Computed values

Crystal & Space group & Method & Remark & E_mix (ref. PdSe and PdS, both P42/m) [meV/atom] \\
\hline
Pd2SeS & P42 & OFR2 & doubtful: it includes the strain energy of another functional's geometry & 22.51 \\